## amorphous In-Zn oxide (In:Zn = 2:1), O atom (bonded to 2 In and 2 Zn; 3.11 Å from the defect) at an O vacancy holding two H (charge +2; as one H on metal and a hydroxyl; the missing O was bonded to 1 In and 2 Zn; nearest metals Zn at 1.7 Å, In at 2.1 Å, Zn at 2.5 Å, In at 3.4 Å and In at 3.5 Å)
r²SCAN results
remark: not checked against measurements; a learned potential made the glass; without the cell's charged background, about 0.2 eV higher per unit of positive charge; with the core hole its sign may differ
initial-state O 1s core-level binding energy shift relative to the O average in the defect-free film: 0.09 eV
initial-state O 1s core-level shift (CLS) from the same atom's binding energy in the pristine structure: 0.07 eV

## dissociation of adsorbed CH3OH into adsorbed CH3O and H on CO-precovered Mo(321) (9.0 CO per nm²), surface cell area 1.11 nm²
RPBE//rev-vdW-DF2 results
remark: the layer has a lower arrangement that the search missed; the layer rearranges into a higher form than its reference, and a lower one may exist; the search may have missed a lower arrangement of the layer; any barrier to entering the layer is left out
energy of the activated complex relative to the reactant in the gas phase: 0.55 eV

## H2O2-mediated Ge–O bond scission in the GeO2 model cluster Ge(OGeH3)(OH)2-OGeH3 in water without cleavage of the etchant's O–O bond, microsolvated by 3 extra waters, 1 mol/L etchant, associative route
ωB97M-V/SMD//B3LYP-D4 results
remark: this method missed its lab check
TS1 electronic energy relative to infinitely separated reactants (Ge-O bond forming, H transferring): -2.6 kJ/mol
electronic energy of the first intermediate (adduct) relative to the separated reactants: -12.6 kJ/mol
ΔE_elec of the H-transfer transition state TS2 vs. separated reactants: -5.7 kJ/mol
electronic energy of TS3 (Ge-O bond cleavage) relative to the separated reactants: -20.5 kJ/mol

## P at a subsurface interstitial site of the N-terminated ε-phase TaN(10-11) surface, 1.2 P nm⁻², minimum-energy site for 2.15 Å ≤ depth ≤ 4.3 Å
BEEF-vdW on rescaled rev-vdW-DF2 geometries results
remark: the same calculation in rev-vdW-DF2 missed its lab check on pure metals; a host atom moved far off its site
E_abs = E(host + P) − E(host) − [E(PH3, gas) − 3/2 E(H2, gas)]: 6.37 eV
E − E(P on surface): 8.36 eV

## the aqueous cleavage of the Si-N bond of Si(NH2)(OH)2-N(SiH3)2 (a cluster model of silicon nitride) by HF with H3PO4, 3 further explicit waters, etchant at 1 mol/L, its parts already together, associative path
LC-ωPBE-D3(BJ)/SMD//B3LYP-D4 results
remark: this method missed its lab check
reactant-complex free energy at 25 °C, referenced to the free reactants: -17.4 kJ/mol
Gibbs free energy of the first transition state (Si-F bond formation and H transfer) relative to the separated reactants at 25 °C: -2.4 kJ/mol
Gibbs energy change from the separated reactants to the first intermediate (adduct) at 25 °C: -33.5 kJ/mol
ΔG‡(TS2, H transfer) measured from the separated reactants at 25 °C: -21.0 kJ/mol
ΔG(separated reactants → adduct Int2) at 25 °C: -23.7 kJ/mol
free energy at 25 °C of the third activated complex (cleavage of the Si-N bond) with the separated reactants taken as zero: -2.7 kJ/mol

## AlN(10-10), with one NH2 on each top Al and one H on each top N, reaction N-H* + BCl3 → N-BCl2* + HCl (first ligand exchange), 0.93 nm² cell
RPBE//r2SCAN+rVV10 results
remark: r2SCAN+rVV10 missed its lab check on barriers
transition-state energy above the adsorbed reactants: 0.25 eV
saddle-point energy relative to the reactant asymptote: -0.13 eV
reverse activation energy from an intermediate: 0.24 eV

## amorphous In-Ga-Zn oxide (In:Ga:Zn = 10:1:1), 6 Zn atoms, defect-free, quenched sample 5
r²SCAN results
remark: not checked against measurements; a learned potential made the glass
mean initial-state Zn 1s BE shift of the 3 atoms with 4 O nearest neighbors (vs. the overall Zn mean): 0.16 eV
mean initial-state Zn 1s BE shift of the 3 atoms with 5 O nearest neighbors (vs. the overall Zn mean): -0.16 eV

## monolayer SnS2 on a polar monolayer of CuGaP2Se6, √3×√3 on 1×1 cells, rotated by 30°, the polar layer strained to fit, the polar layer's dipole away from SnS2, which lies on its side without the Cu
rev-vdW-DF2 with spin-orbit coupling results
remark: not checked against measurements
E_VBM − E_vac,above at Γ in the folded supercell BZ: -6.016 eV
share of the VBM partial charge density in layer 1 from the bottom: 100 %
share of the VBM partial charge density in layer 2 from the bottom: 0.00 %
CBM at supercell M, relative to the vacuum level on the upper side: -5.413 eV
layer-resolved CBM weight (layer 1, numbered bottom to top): 8 %
layer-resolved CBM weight (layer 2, numbered bottom to top): 92 %

## hydroxylated α-cristobalite SiO2(101) (single silanols, 4.9 OH/nm²), band of the umbrella of CH3 bonded to N (2 modes per cell) at the reacting site after the step O-HfCl3* + Me2NNH2 → O-HfCl2(NHNMe2)* + HCl (earlier: HfCl4 binds at O-H and loses Cl as HCl), cell area 1.6 nm²
r2SCAN+rVV10 results
remark: such values missed their lab check in r2SCAN+rVV10; the product may have lower forms
harmonic vibrational frequency (intensity-weighted average): 1427 1/cm
harmonic band position after H → D exchange: 1083 1/cm

## AlCTi2 (space group #194), He bound to the Ti vacancy, 3-fold Ti-coordinated He, one Al atom transferred from the Al to the Ti sublattice
RPBE on rescaled r2SCAN geometries results
remark: not checked against measurements; the lone vacancy reconstructs, with one Al atom moved from its own site to a site of Ti
interstitial He–vacancy binding energy without zero-point correction (positive = attractive): 1.79 eV
Eb(He–vacancy) for interstitial He (positive = bound, incl. r²SCAN ZPE): 1.80 eV

## a-SiO2/a-InGaZnO4 stack, added F atom (bonded to 1 Si at 1.57 Å; 5.7 Å into the amorphous SiO2 from the interface) at an O vacancy with added F (charge +1; 5.7 Å into the amorphous SiO2 from the interface) in a stack
r2SCAN ΔSCF on HSE06 geometries results
remark: atoms' shifts narrowly missed their lab check; one small model of the interface
XPS binding energy of F 1s from the valence-band edge of amorphous InGaZnO4, with single-line calibration to experiment: 684.74 eV

## initially bare Ge(100), with buckled dimers (p(2×2)), then modified (added F: 15.6 per nm²), recoil ejection of F from the surface, kick along the outward normal to the F atom, which has 1 F-Ge bond to the surface and is outermost, 1.28 nm² cell at 0 K, one trajectory after a recoil of 6.694 eV
r2SCAN molecular dynamics results
upward displacement of the F atom at 6.74 fs: 0.54 Å
upward displacement of the F atom at 14.52 fs: 1.06 Å
upward displacement of the F atom at 23.94 fs: 1.57 Å
upward displacement of the F atom at 35.11 fs: 2.05 Å
upward displacement of the F atom at 47.77 fs: 2.52 Å
upward displacement of the F atom at 63.93 fs: 3.04 Å

## alpha-Al2O3 (space group R-3c), Y on Al's site next to interstitial O, in its lowest form at each charge
DD-r2SCAN results
remark: not checked against measurements
relaxation volume of the defect with charge 0: 22.6 Å3
strain derivative of the formation energy in charge state 0 under tensile biaxial strain in the (001) plane: -736 meV/%
strain derivative of the defect formation energy for uniaxial stress along [100] (tensile strain positive), charge state 0, minimum over defect orientations: -393 meV/%
strain sensitivity of the defect formation energy under [100] uniaxial tensile stress, signed maximum over orientations (q = 0): -161 meV/%

## bilayer of WSiGeN4 (N-Ge-N-W-N-Si-N from the bottom) on MoSi2N4 in AbBcBbA AcCbCcA stacking, stacking order: bottom → top, anions: uppercase, in-plane lattices: strained to match
r2SCAN+rVV10 results
remark: not checked against measurements
energy relative to the AbBcBbA BaAcAaB stacking: 85.17 meV per unit cell
interlayer separation measured between the facing planes of atoms: 3.411 Å
electrostatic potential difference (vacuum above minus vacuum below): 548.3 mV

## gaseous Ta(SiF2CH3)(CH3)2Cl2
ωB97X-D3(BJ) results
permanent electric dipole moment (μ): 3.12 D

## aqueous conversion of [Zn(C10H13N2O8)]⁻ (distorted octahedral, singlet, ligand bound by 2 amine N and 4 carboxyl O, protonated at carboxyl O) to [Zn(C10H13N2O8)(H2O)]⁻ (octahedral, singlet, ligand bound by 2 amine N and 3 carboxyl O, protonated at carboxyl O), balanced by liquid water; ligand, in any protonation state: ethylenediaminetetraacetate
ωB97M-V/SMD//B3LYP-D4 with no outer waters results
remark: not checked against measurements
standard Gibbs free energy change at 25 °C: 15.8 kJ/mol